Formula	Space group	Case	Method	Result
Zr2Pt2Ga	C2/c	(100) surface, 17.7 Å film	r²SCAN	mean distance to the nearest neighbour 2.632 Å; distance between the film's outermost nuclei 15.93 Å; shortest distance between two atoms 2.514 Å
Er-Au compound ErAu4	I4/m	(110)-oriented surface, 4.7 Å film	PBEsol	mean distance to the nearest neighbour 2.830 Å; distance between the film's outermost nuclei 3.123 Å; shortest distance between two atoms 2.795 Å
Sr2Cu3O5	Cmmm	(100) surface, 3.9 Å film	r²SCAN	mean distance to the nearest neighbour 1.985 Å; distance between the film's outermost nuclei 2.761 Å; shortest distance between two atoms 1.842 Å
cesium potassium silver antimonide (CsKAgSb)	Ama2	(110)-oriented surface, 12.8 Å film	r²SCAN	mean distance to the nearest neighbour 3.142 Å; distance between the film's outermost nuclei 12.23 Å; shortest distance between two atoms 2.653 Å
LaYP2	R-3m	(11-20) surface, 10.2 Å film	r²SCAN	mean distance to the nearest neighbour 2.826 Å; distance between the film's outermost nuclei 8.271 Å; shortest distance between two atoms 2.716 Å
indium oxide (In2O3)	R-3	(11-20)-oriented surface, 8.3 Å film	HSE06	mean distance to the nearest neighbour 2.076 Å; distance between the film's outermost nuclei 7.513 Å; shortest distance between two atoms 1.994 Å
hafnium zirconium boride (HfZrB4)	P6/mmm	(11-20)-oriented surface, 4.7 Å film	r²SCAN	mean distance to the nearest neighbour 2.005 Å; distance between the film's outermost nuclei 3.311 Å; shortest distance between two atoms 1.732 Å
copper cadmium aluminum telluride (CuCdAlTe3)	Cm	(010)-oriented surface, 4.3 Å film	HSE06	mean distance to the nearest neighbour 2.584 Å; distance between the film's outermost nuclei 2.923 Å; shortest distance between two atoms 2.536 Å
Ti-Ta-Ru-Co compound Ti3Ta2Ru4Co	P4mm	(110)-oriented surface, 8.6 Å film	r²SCAN	mean distance to the nearest neighbour 2.558 Å; distance between the film's outermost nuclei 6.839 Å; shortest distance between two atoms 2.307 Å
Cu-Sn compound Cu8Sn	I4/mmm	(110)-oriented surface, 11.0 Å film	r²SCAN	mean distance to the nearest neighbour 2.512 Å; distance between the film's outermost nuclei 9.212 Å; shortest distance between two atoms 2.474 Å
YNbO4	P2/c	(010) surface, 10.8 Å film	PBEsol	mean distance to the nearest neighbour 1.929 Å; distance between the film's outermost nuclei 10.05 Å; shortest distance between two atoms 1.834 Å
strontium technetium oxide (Sr2TcO4)	-	thin (001)-oriented layer, about 13 Å thick, with Ca for the outermost Sr	PBEsol	mean distance to the nearest neighbour 2.126 Å; height between the outermost atoms 10.54 Å; distance from a replaced site to the nearest atom of the rest of the film 2.571 Å
FeAl	Imma	(001) surface, 16.3 Å film	r²SCAN	mean distance to the nearest neighbour 2.472 Å; distance between the film's outermost nuclei 14.49 Å; shortest distance between two atoms 2.388 Å
TiRhCu	I4mm	(110) surface, 4.4 Å film	r²SCAN	mean distance to the nearest neighbour 2.449 Å; distance between the film's outermost nuclei 2.228 Å; shortest distance between two atoms 2.395 Å
KHgTlTe	F-43m	(110) surface, 11.3 Å film	HSE06	mean distance to the nearest neighbour 3.365 Å; distance between the film's outermost nuclei 9.881 Å; shortest distance between two atoms 3.249 Å
silver antimony sulfide (AgSbS2)	P2/c	(001)-oriented surface, 16.2 Å film	HSE06	mean distance to the nearest neighbour 2.481 Å; distance between the film's outermost nuclei 13.88 Å; shortest distance between two atoms 2.374 Å